Computed values

| Compound | Space group | Case | Theory | Remark | Result |
|---|---|---|---|---|---|
| the reaction TiCpCl3* → Ti(cyclo[CCHCHCHCH])Cl3* + H* on Al-terminated γ-TiAl(110) precovered with 7.3 Cl per nm² | - | 1.37 nm² cell | harmonic transition-state theory on optB88-vdW//rev-vdW-DF2 | the same calculation in rev-vdW-DF2 missed its lab check on clean surfaces' barriers; the surface itself rearranges; the layer rearranges into a lower form than its reference; counts from the reactant's rearranged layer; the top may be too high, as its layer is in a higher form than the reactant's; the search may have missed a lower arrangement of the layer; may include a further rebuilding of the surface; the layer is metastable; may be too fast, as any rise to the separated fragments isn't counted | 200 °C forward rate constant, log10(k/s⁻¹) -0.9; 300 °C forward rate constant, log10(k/s⁻¹) 1.4; 400 °C forward rate constant, log10(k/s⁻¹) 3.0 |
| wurtzite AlN | P63mc | Ga on Al's site next to Zr on Al's site, charge 0, spin 1/2, about Cs symmetry, nucleus: N with 2 Al at 1.86 Å, 1 Ga at 1.92 Å and 1 Zr at 2.20 Å, 2.2 Å from the atom with the most spin | DFT-HSE06 | - | nitrogen-14 hyperfine interaction tensor eigenvalue closest to zero -0.61 MHz; principal component of A(¹⁴N) with the second-largest magnitude -3.98 MHz; principal ¹⁴N hyperfine coupling constant of largest magnitude -4.19 MHz; core-polarization correction to the ¹⁴N Fermi-contact hyperfine coupling -0.15 MHz |